Simulation summary

Calculations on weberite-type CrNiAg2F7 (T/K = 300) with r²SCAN+U yield a wavenumber below which vibrational modes carry 50% of the heat current of 78 1/cm and a wavenumber below which vibrational modes carry 90% of the heat current of 433 1/cm.
Calculations on monoclinic AlLaTe3 [C2/m] (T/K = 300) with r²SCAN+rVV10 yield a wavenumber below which vibrational modes carry 50% of the heat current of 31 1/cm and a wavenumber below which vibrational modes carry 90% of the heat current of 92 1/cm.
Calculations on hexagonal BaGeSi3O9 [P-6c2] (T/K = 300) with DFT-r2SCAN yield a wavenumber below which vibrational modes carry 50% of the heat current of 76 1/cm and a wavenumber below which vibrational modes carry 90% of the heat current of 321 1/cm.
Calculations on orthorhombic Ba2P2O7 [Pnma] (T/K = 600) with DFT-r2SCAN yield a wavenumber below which vibrational modes carry 50% of the heat current of 45 1/cm and a wavenumber below which vibrational modes carry 90% of the heat current of 163 1/cm.
Calculations on monoclinic InSbS [Cm] (T/K = 300) with r²SCAN+rVV10 yield a wavenumber below which vibrational modes carry 50% of the heat current of 33 1/cm and a wavenumber below which vibrational modes carry 90% of the heat current of 75 1/cm.
With r²SCAN+rVV10, we obtain for tetragonal GaMg2AgSe4 [I-42m] (T/K = 300) a wavenumber below which vibrational modes carry 50% of the heat current of 24 1/cm and a wavenumber below which vibrational modes carry 90% of the heat current of 94 1/cm.
With DFT-r2SCAN, we obtain for orthorhombic Na2SeO4 [Fddd] (T/K = 300) a wavenumber below which vibrational modes carry 50% of the heat current of 55 1/cm and a wavenumber below which vibrational modes carry 90% of the heat current of 158 1/cm.
With r²SCAN+rVV10, we obtain for rhombohedral Bi2Sr3Se6 [R-3m] (T/K = 300) a wavenumber below which vibrational modes carry 50% of the heat current of 44 1/cm and a wavenumber below which vibrational modes carry 90% of the heat current of 127 1/cm.
Calculations on monoclinic TiHfO4 [P2/c] (T/K = 300) with DFT-r2SCAN yield a wavenumber below which vibrational modes carry 50% of the heat current of 79 1/cm and a wavenumber below which vibrational modes carry 90% of the heat current of 375 1/cm.
Calculations on tetragonal Y2VO8P [I-4m2] (T/K = 600) with DFT-r2SCAN yield a wavenumber below which vibrational modes carry 50% of the heat current of 80 1/cm and a wavenumber below which vibrational modes carry 90% of the heat current of 194 1/cm.
With DFT-r2SCAN, we obtain for cubic Ca6GeO8 [Fm-3m] (T/K = 600) a wavenumber below which vibrational modes carry 50% of the heat current of 78 1/cm and a wavenumber below which vibrational modes carry 90% of the heat current of 229 1/cm.
With r²SCAN+rVV10, we obtain for orthorhombic InScTe3 [Cmc2_1] (T/K = 300) a wavenumber below which vibrational modes carry 50% of the heat current of 28 1/cm and a wavenumber below which vibrational modes carry 90% of the heat current of 63 1/cm.